First-principles data

Calculations on ScPd2ZnGa2 (space group P-3m1) with DFT-r2SCAN yield a reflectance (450 nm) of 43 %, a reflectance (550 nm) of 53 %, a reflectance (633 nm) of 68 % and a reflectance (650 nm) of 68 %.